{"formula": "TiHg", "sg": "P4/nmm, #129", "xc": "DFT (PBEsol)", "softest optical mode frequency at q = 0 (negative if unstable) [cm^-1]": 39.21}
{"formula": "Ca₄PCl₅", "sg": "C2/m, #12", "case": "+2% uniaxial strain along [100], other dimensions held", "xc": "DFT (PBEsol)", "static dielectric constant ε_0": 7.9}